Computed values

We ran DFT-r2SCAN on zincblende BAs (gap: HSE06, wavelength: 589, thickness: 500) and found that its theoretical Kane energy of the transition across the least direct gap is 12.70 eV. We ran AMSET without the carriers' screening of phonons (r2SCAN's bands fitted to HSE06's, with spin-orbit coupling) on CuHgZnGaTe4 (space group I-4, no. 82) (temperature: 900, bands: hse06, carriers: holes, doping: 19) and found that its mobility of holes at 900 K by AMSET is 28 cm²/(V s), its mobility of holes at 900 K by AMSET along the second-best axis is 26 cm²/(V s), its share of polar phonons in the pure crystal's scattering of holes at 900 K is 92 %, its rate at which polar phonons scatter holes in the pure crystal at 900 K is 111.7 per ps, its mobility with 10¹⁹ holes per cm³ at 900 K by AMSET is 25 cm²/(V s) and its conductivity with 10¹⁹ holes per cm³ at 900 K by AMSET is 40 S/cm. We ran DFT-r2SCAN on intermetallic Cu4ZnAl (space group Amm2, no. 38) and found that its volume is 12 Å³/atom. When Sc4Mo5C9 (space group P-6m2) (spin-orbit: if heavy) is calculated with anisotropic Eliashberg theory in r2SCAN, the superconducting temperature by anisotropic Eliashberg theory in r2SCAN, with any correction for spin-orbit coupling is 40.8 K. We ran DFT-PBEsol on CsRbHfWB2O9 (space group P21, no. 4) (compare: mixture) and found that its volume in PBEsol is 18.31 Å³ per atom and its formation energy in PBEsol is -2.566 eV per atom. We ran DFT-r2SCAN on Be2Ge5N8 (space group Pmn21, no. 31) and found that its bulk modulus is 176 GPa. When Nb2VC2 (space group C2/m) is calculated with DFT-r2SCAN, the bulk modulus is 235 GPa. We ran r2SCAN+rVV10 on the (1 1 0) face of ordered AlSb0.75As0.25 (space group P-43m, no. 215) and found that its surface energy is 0.8 J/m2. When the aluminum rhodium oxide AlRhO3 (space group P63/mmc, no. 194) is calculated with DFT-r2SCAN, the shear modulus is 123 GPa and the Young's modulus is 317 GPa. When ThCr2Si2-type LaNi2As2 is calculated with DFT-r2SCAN, the shear modulus is 41 GPa. When Sb3Se2 (space group C2/m, no. 12) (temperature: 300) is calculated with Boltzmann equation in r2SCAN+rVV10, the mean lattice thermal conductivity at 300 K by the Boltzmann equation in r2SCAN is 1.13 W/(m K), the lattice thermal conductivity in its worst direction at 300 K by the Boltzmann equation in r2SCAN is 0.50 W/(m K), the ratio of the lattice thermal conductivity in r2SCAN with dispersion forces at 300 K in the best direction to that in the worst is 4.5, the mean width of the phonons, as a share of their frequency, in r2SCAN with dispersion forces at 300 K is 4.8 % and the share of the lattice thermal conductivity that is tunnelling between modes at 300 K by the Boltzmann equation in r2SCAN is 10.84 %. When AlMo(BO3)2 (space group R-3, no. 148) is calculated with r2SCAN+U, the shear modulus is 117 GPa and the Young's modulus is 297 GPa. We ran rev-vdW-DF2 on Ta10Sb5As2Te (space group Pm) and found that its theoretical band gap is 0.0 eV. We ran DFT-r2SCAN on the strontium platinum germanide SrPtGe (space group P213, no. 198) and found that its volume is 24 Å³/atom. When Heusler Fe2VAl is calculated with DFT-r2SCAN, the volume is 11 Å³/atom. When intermetallic SrAlSn (space group P-3m1, no. 164) is calculated with DFT-r2SCAN, the energy of formation is -0.5 eV/atom.